First-principles data

We ran DFT (PBEsol) on Cl incorporated on the S sublattice (site 1 of 8) in BeCdZn2S4 (Cm) (1-in-16 replacement) (remark: doubtful: the moment doesn't fit the electron count, so bands are partly filled on this k-mesh) and found that its total spin magnetic moment of the cell is 0.556 μB and its largest local magnetic moment (spin contribution) is 0.054 μB.
When Rh substituting for Cu in SrCu2O2 (I41/amd) (1 in 12) is calculated with r2SCAN+D3(BJ) (remark: doubtful), the total spin magnetic moment of the cell is 2 μB and the largest local magnetic moment (spin contribution) is 0.917 μB.
We ran WC on Cu incorporated on the Zn sublattice (4-fold site) in LaZn3N3 (P6_3/mmc) (1-in-18 replacement) (remark: doubtful: the moment doesn't fit the electron count, so bands are partly filled on this k-mesh) and found that its total spin magnetic moment of the cell is 0.505 μB and its largest local magnetic moment (spin contribution) is 0.123 μB.
We ran HSE12s on neutral antisite Cu on the Ni sublattice in PdNiCu (I4mm) (27-atom simulation cell) (remark: doubtful) and found that its total spin magnetic moment of the cell is 8.014 μB.